Calculated properties

1. amorphous Ga-Zn oxide (Ga:Zn = 1:2), H atom (neighbours Zn at 1.62 Å (which has 4 O), Zn at 1.69 Å (3 O); nearest O at 2.20 and 2.65 Å) at interstitial H (charge 0; as H on metal; nearest metals Zn at 1.6 Å, Zn at 1.7 Å, Ga at 2.6 Å, Zn at 2.7 Å and Zn at 2.9 Å): r²SCAN (remark: a learned potential made the glass; the structure isn't a minimum in HSE06; this form is never the stable one in HSE06) net s spin on the atom (in its PAW sphere) 0.073 electrons
2. an isolated pair of neutral Fe and Bi atoms, lowest electronic state found, classical scattering by the repulsive part of the potential, by centre-of-mass energy: scalar-relativistic ωB97M-V (remark: not checked against measurements) momentum-transfer cross section (at 100 eV) 4.87 Å², momentum-transfer cross section (at 300 eV) 3.07 Å², momentum-transfer cross section (at 1000 eV) 1.69 Å², momentum-transfer cross section (at 3000 eV) 0.927 Å²
3. one N2 molecule on free-standing pristine monolayer 1H-MoS2: RPBE-D3(0) on r²SCAN+rVV10 geometries (remark: r2SCAN+rVV10 missed its lab check on the few such cases measured) adsorption energy (in its physisorption well, negative if bound) -0.110 eV
4. gaseous RhCl(NH2), name: amidochlororhodium: r²SCAN-D4//ωB97X-D3(BJ) (remark: not checked against measurements) anion vertical detachment energy 2.31 eV
5. water-solvated [Ca(C$_6$H$_4$O$_2$)(H$_2$O)$_6$] complex, capped octahedral, singlet, ligand bound by 1 phenolic O; ligand, in any protonation state: catecholate: B3LYP-D4/C-PCM with no outer waters O-H bond length of the most positive H 0.970 Å, zero-point energy 598.9 kJ/mol, coordination number of Ca 7
6. *Ru(PF$_3$) → *Ru + *PF$_3$ on Ru(0001): harmonic transition-state theory on rev-vdW-DF2 (remark: this method missed its lab check on barriers; a bond is so stretched that an adsorbate may be little more than its pieces; a ligand is bound by another atom than usual) log10 of the forward rate constant in s⁻¹ (200 °C) 8.1, log10 of the forward rate constant in s⁻¹ (300 °C) 8.9, log10 of the forward rate constant in s⁻¹ (400 °C) 9.5
7. CsCl-type IrAl(110) / about 10 Å of melt-quenched TaN / CsCl-type IrAl(110) junction, average over 3 small realizations, bottom layer first, close-packed rows parallel: r²SCAN + Landauer transport (remark: this method missed its lab check on sharp joins of pure metals; a learned potential made the glass) specific resistance 18.4 fΩ m²
8. an isolated pair of neutral H and Xe atoms, lowest electronic state found, head-on collision, by centre-of-mass energy: scalar-relativistic LDA (remark: not checked against measurements) distance of closest approach (at 1000 eV) 0.2113 Å, distance of closest approach (at 3000 eV) 0.1126 Å
9. gas-phase silylation Rh(C2H4)2Cp + SiH4 → Rh(C2H4)2(SiH3) + CpH: ωB97X-D3(BJ) Rh-Si distance (new bond in the first product) 2.22 Å, Rh-Si Mayer bond order (new bond in the first product) 1.11, Hirshfeld charge on the Rh in the first product 0.26 e, H-C distance (new bond in the second product) 1.11 Å, H-C Mayer bond order (new bond in the second product) 0.92
10. CN⁻ + CHF$_2$ fragmentation channel in DEA to gaseous CHF$_2$CN, parent molecule: difluoroacetonitrile: CCSD(T)//ωB97X-D3(BJ) (remark: not checked against measurements) thermochemical threshold energy at 0 K 0.93 eV
11. a-Al$_2$O$_3$ (7.2 OH/nm²), reaction [C2H5S2]* + MoO2Cl2 → Cl* + [C2H5S2]MoO2Cl at a full inhibitor layer of 1,2-ethanedithiol (bound by ethanedithiol + OH* → C2H5S2* + H2O; 2.7 per nm²), less one molecule per cell,, cell footprint 1.11 nm², gas pressure set to 10 Pa: transition-state theory on ωB97M-V//r²SCAN+rVV10 (remark: not checked against measurements; one patch of a glass that a learned potential made; the slab has a lower form; with estimated vibrations) Arrhenius activation energy of the reaction from the adsorbed state (400 °C) 0.84 eV, log10 of the rate constant of the reaction from the adsorbed state in s⁻¹ (400 °C) 7.1, log10 of the reverse rate constant in s⁻¹ (400 °C) 8.0, Arrhenius activation energy of desorption of the gaseous product (400 °C) 1.07 eV, log10 of the rate constant of desorption of the gaseous product in s⁻¹ (400 °C) 12.1, log10 of the reaction probability per collision (400 °C) -1.2
12. Ge_Si defect 5.0 Å beneath the Ni/Si-terminated (010) surface of NiSi, indexed with b < a < c: BEEF-vdW on rescaled rev-vdW-DF2 geometries (remark: the same calculation in rev-vdW-DF2 missed its lab check on pure metals) substitution energy (Ge taken from solid Ge, Si returned to solid Si) 0.53 eV
13. cubic Ta (Im-3m), 0° (screw) 1/2⟨111⟩ dislocation, 1/2⟨111⟩ dislocation, line direction ξ = ⟨111⟩, dipole supercell with cores 25 Å apart: r²SCAN on PBEsol geometries (remark: not checked against measurements) line energy (core and elastic parts) 0.614 eV/Å
14. [Cu(C$_2$H$_7$NO)(H$_2$O)$_4$]2+ cation in aqueous media, octahedral, doublet, ligand bound by 1 alcohol OH and 1 amine N, protonated at coordinated alcohol O; ligand, in any protonation state: ethanolamine: ωB97M-V/SMD//B3LYP-D4 with 12 explicit outer waters total intrinsic atomic orbital charge on the outer waters 0.46 e
15. polar orthorhombic (Pca21) Hf0.5Zr0.5O2 with N on 1.56% of the anion sites and F on 1.56% of the anion sites, stress-free, one quasi-random Hf16Zr16O62NF cell: HSE06 (remark: not checked against measurements) mean optical permittivity 4.57
16. aqueous [Mn(NH3)3(H2O)3]³⁺, octahedral, quintet: ωB97M-V/SMD//B3LYP-D4 with no outer waters intrinsic atomic orbital charge on Mn 1.70 e, mean intrinsic atomic orbital charge per ammonia ligand 0.30 e, mean intrinsic atomic orbital charge per water ligand 0.13 e, intrinsic atomic orbital charge on the most positive H 0.455 e, spin population on Mn 4.01
17. clean (001)-oriented C54 TiSi$_2$ surface, surface Ti atom (bonded to 8 Si, and to Cl of the adsorbate; 0.1 Å above the adsorbate-free surface's top heavy atom; one of 2 alike) beside intact adsorbed ZrCl4, θ = 0.64 nm⁻²: r²SCAN ΔSCF on r²SCAN+rVV10 geometries (remark: its lab check passed, but had no case like this; the thin slab distorts; the surface is metastable, as it has a lower form; partly dissociated, with a bond stretched by over 18%) core-level Ti 2p3/2 binding-energy shift (relative to the substrate's own line) 0.76 eV, initial-state part of the Ti 2p3/2 shift (relative to the substrate's own line) 1.10 eV, final-state (screening) part of the Ti 2p3/2 shift (relative to the substrate's own line) -0.34 eV
18. neutral Cl loss channel in DEA to gaseous AgCl(PH$_3$) leaving Ag(PH$_3$)⁻ as a loosely bound complex: r²SCAN-D4//ωB97X-D3(BJ) (remark: not checked against measurements) thermochemical threshold energy at 0 K 3.27 eV
19. Si$_{0.5}$Ge$_{0.5}$(100)-(2×1):H (one H bonded to each dimer atom), gain peak (mostly the symmetric C-H stretch of CH3 bonded to Si) in the infrared difference spectrum (after less before, reacting groups only, field normal to the surface, 20 cm-1 line width) of the step Si-H* + SiMe3(NMe2) → Si-SiMe3* + HNMe2, cell area 1.2 nm²: r²SCAN+rVV10 (remark: one random arrangement of the alloy; the product may have lower forms) harmonic wavenumber 3007 cm-1
20. the gas-phase protolysis MoCp(CO)2(NO) + CH3OH → Mo(CH3O)(CO)2(NO) + CpH: ωB97M-V//ωB97X-D3(BJ) Eckart tunneling factor at the highest transition state (100 °C) 1, Eckart tunneling factor at the highest transition state (200 °C) 1, Eckart tunneling factor at the highest transition state (300 °C) 1, Eckart tunneling factor at the highest transition state (400 °C) 1
21. gas-phase reaction InH3(py) → InH3 + pyridine, py: pyridine: a collision-limit estimate on ωB97M(2)//PBE0-D3(BJ) (remark: not checked against measurements) log10 of an upper bound on the high-pressure rate constant in s⁻¹ (200 °C) 7.9, log10 of an upper bound on the high-pressure rate constant in s⁻¹ (300 °C) 9.5, log10 of an upper bound on the high-pressure rate constant in s⁻¹ (400 °C) 10.7
22. amorphous phase of In-Ga-Zn-O with 4:2:3 cation stoichiometry, O atom (bonded to 1 In, 1 Ga and 1 Zn at 1.84 to 2.10 Å), melt-quench model no. 1, without defects: HSE06 on r²SCAN geometries (remark: such values missed their lab check; a learned potential made the glass) quadrupole coupling C_Q of ¹⁷O 5.79 MHz
23. the gas-phase dissociative ionization e⁻ + SnCl3(OCH2CF3) → SnCl3⁺ + OCH2CF3 + 2 e⁻: PBE0-D3(BJ)//ωB97X-D3(BJ) (remark: not checked against measurements) thermochemical threshold energy at 0 K 11.62 eV
24. pristine W(110), tetraisopropoxohafnium adsorbed on a full inhibitor layer of (dimethylamino)trimethylsilane (bound by SiMe3(NMe2) → SiC5H14N* + ½ H2; 2.0 per nm²), less one molecule per cell,, cell footprint 1.48 nm², gas pressure set to 10 Pa: transition-state theory on r²SCAN+rVV10 (remark: not checked against measurements; with estimated vibrations) log10 of the equilibrium fractional coverage by the intact molecule, ignoring reactions (250 °C) -5.1